With DFT-r2SCAN, we obtain for an O vacancy near the interface of SiO2 on the polar faces of 4H-SiC (4.3 Å into the amorphous SiO2 from interface 2, the C face, (000-1), of 4H-SiC against SiO2, at a site bonded to 2 Si) (remark: one site in one model; shallow levels aren't counted) a stable charge state across the 4H-SiC band gap of 0.00 e.